Computed values

Crystal & Symmetry & Functional & Remark & Relative energy E$_{rel}$ (reference: P$\bar{6}$m2 structure) [meV per atom] \\
\hline
RuB & Immm & RPA@r²SCAN & - & 14.52 \\
HfS & P6$_3$mc & RPA@r²SCAN & - & 551.5 \\
TeZr & P6$_3$mc & HSE06 & doubtful: it includes the strain energy of another functional's geometry & 619.8 \\
SeZr & P6$_3$/mmc & SevenNet-0 (machine-learned potential) & - & -0.10 \\